DFT results

* InGa2As3 (space group #20): HISS calculated smallest direct gap 1.246 eV
* Ca2RuH6 (space group #225), (111) slab, 16.4 Å thick: DFT-HSE06 calculated smallest direct gap 3.871 eV
* Mg2CdZn2Se5 (space group #44), (100) slab, 4.1 Å thick: HISS calculated smallest direct gap 3.861 eV
* RbMgAgTe2 (space group #119), (100) slab, 11.2 Å thick: HISS+SOC calculated smallest direct gap 1.617 eV
* CoAsTe (space group #198), (001) slab, 11.8 Å thick: DFT-HSE06 calculated smallest direct gap 0.909 eV
* lithium gallium oxide (LiGaO2) (space group #122), (110) slab, 6.3 Å thick: HISS calculated smallest direct gap 5.320 eV [observed: bulk LiGaO2 (orthorhombic, Pna21): band gap = 5.6 eV]
* SrBiBS4 (space group #12), (110) slab, 11.2 Å thick: HSE12 calculated smallest direct gap 3.175 eV
* Sb2STe2 (space group #166), nanosheet, 2-layer: HISS calculated smallest direct gap 1.036 eV, directionally averaged hole effective mass (harmonic mean) 0.826 m₀
* SnPtS2Se2 (space group #8), nanosheet, 1L nanosheet: rVV10 calculated smallest direct gap 1.274 eV
* ScCuOS (space group #129), (100) slab, 14.4 Å thick: OFR2 (remark: doubtful: the cells may differ in a second way, such as a distortion that only some of them made, so their differences needn't come from the stated change) calculated smallest direct gap 1.726 eV
* Rb2AgNbS4, (010) thin film, thickness ≈ 14 Å: DFT-HSE06 calculated smallest direct gap 2.596 eV
* Na5Cl4Br (space group #12), (010) slab, 8.0 Å thick: HISS calculated smallest direct gap 5.862 eV
* KSrBr3 (space group #63), (110) slab, 12.6 Å thick: HISS+SOC calculated smallest direct gap 5.439 eV
* AsSe2 (space group #12), nanosheet, 5-layer: PBEsol+D3 calculated smallest direct gap 0.949 eV
* ZrBrCl (space group #160), nanosheet, 4-layer: r2SCAN+D3(BJ) (remark: doubtful: the gap is so narrow that the bands may be crossed or inverted) calculated smallest direct gap 0.673 eV
* CuBO2 (space group #122): HISS calculated smallest direct gap 4.166 eV
* RbKCd2As2 (space group #164): DFT-r2SCAN calculated smallest direct gap 0.183 eV
* Sr4CaO5 (space group #87), (110) slab, 16.9 Å thick: HISS calculated smallest direct gap 3.894 eV
* Cd4S3Se (space group #31), (110) slab, 10.9 Å thick: DFT-HSE06 calculated smallest direct gap 2.510 eV
* Tl3SeF (space group #11): BEEF-vdW calculated smallest direct gap 1.091 eV
* InGa2Al2P5 (space group #119), (100) slab, 7.8 Å thick: DFT (LDA) calculated smallest direct gap 1.472 eV
* CuPS (space group #62), (010) slab, 3.5 Å thick: HSE03 calculated smallest direct gap 1.773 eV
* CoAsS (space group Pca21): DFT (LDA) calculated smallest direct gap 1.149 eV
* SrAg2SeTe (space group #156), (11-20) slab, 9.0 Å thick: DFT-HSE06 calculated smallest direct gap 1.799 eV